First-principles data

Within revPBE+D3, the strontium calcium oxide Sr2CaO3 [No. 164] is found to have a lowest zone-centre optic mode frequency (negative when imaginary) of 100.8 cm-1.
Within DFT (PBE), ScCu2 intermetallic [No. 139] is found to have an E_f of -0.27 eV per atom.